DFT results

crystal  symmetry  method  result
SnC7  #215  MACE-MPA-0 (machine-learned potential)  Voigt–Reuss–Hill shear modulus 122.2 GPa; aggregate Young's modulus Y (VRH) 308.2 GPa; C11 317.0 GPa; C12 163.8 GPa; C44 167.2 GPa; Poisson's ratio (Voigt–Reuss–Hill average) 0.261
HfSnTe4  #74  GGA-PBEsol  cell volume per atom 31 Å³ per atom